Calculated properties

HgP$_{2}$ (Cm, no. 8) | DFT-r2SCAN | formation energy 0.03 eV/atom
ordered In$_{0.2}$Ga$_{0.6}$Al$_{0.2}$P$_{0.8}$Sb$_{0.2}$ (Pm, no. 6) | DFT-PBEsol | formation energy -0.29 eV/atom
FeRh$_{2}$Al$_{3}$ (P4/mmm, no. 123) | WC (remark: doubtful: it includes the strain energy of another functional's geometry) | formation energy -0.84 eV/atom
NaBa$_{3}$Ru$_{2}$O$_{9}$ (P6$_{3}$/mmc, no. 194) | vdW-DF2 (remark: not the ground state; doubtful: it includes the strain energy of another functional's geometry) | formation energy -2.20 eV/atom
KFeS$_{3}$ (R$\bar{3}$m, no. 166) | WC (remark: doubtful: it includes the strain energy of another functional's geometry) | formation energy -0.59 eV/atom
ordered Mg$_{0.25}$Zn$_{0.75}$Se$_{0.375}$S$_{0.125}$Te$_{0.5}$ (Fmm2, no. 42) | DFT-PBEsol | formation energy -0.64 eV/atom
TaIr$_{2}$ (Cmmm, no. 65) | MACE-MPA-0 (machine-learned potential) | formation energy -0.65 eV/atom
Sr$_{3}$TaN$_{3}$ (Cmcm, no. 63) | PET-MAD-S 1.6+D3(BJ) (machine-learned potential) | formation energy -1.18 eV/atom
CuIn$_{3}$ (P2$_{1}$/m, no. 11) | PET-OMAD-S (machine-learned potential) (remark: doubtful) | formation energy 0.02 eV/atom
CaAg$_{2}$SnS$_{4}$ (I$\bar{4}$2m, no. 121) | DFT-r2SCAN | formation energy -0.83 eV/atom
W3Se4STe (P1) | rev-vdW-DF2 | formation energy -0.52 eV/atom
SrLa7 (Immm) | DFT-PBEsol | formation energy 0.06 eV/atom